DFT results

GaAlN2 in Pmn21
functional: SevenNet-0+D3(BJ) (machine-learned potential)
volume per atom: 10.9 A^3/atom